r2SCAN+rVV10 with independent particles and HSE06's gap gives Ca2BiCl in R-3m (gap: HSE06, wavelength: 589, thickness: 500) an electronic permittivity by independent particles of 7.13.